First-principles data

Compound & Space group & Functional & Remark & Result \\
\hline
TiSi2(010) (Cmcm) grown on cubic TiCoSb(110) & - & r²SCAN+rVV10 & this method failed a lab check: work of separation & work of separation 2.86 J/m² \\
orthorhombic PtGe(001) grown on fcc Cu(100) & - & r²SCAN+rVV10 & - & work of separation 2.54 J/m²; shortest distance across 2.27 Å; contact potential 0.167 eV \\
tantalum rhenium cobalt boride (Ta3Re3Co2B) & P-62m, No. 189 & r2SCAN & - & bulk modulus 273 GPa \\
Fm-3m CaS(100) on Pm-3m SrZrO3(100) & - & r²SCAN+rVV10 with HSE06 band edges & - & valence offset (film less substrate) 1.74 eV; conduction offset (film less substrate) 0.291 eV \\